Calculated properties

## Ga3PAs2 in #44, on the lattice of Al3PAs2
r2SCAN results
average nearest-neighbour interatomic distance: 2.399 Å
⟨d⟩ from the Ga site to its 4 NNs: 2.428 Å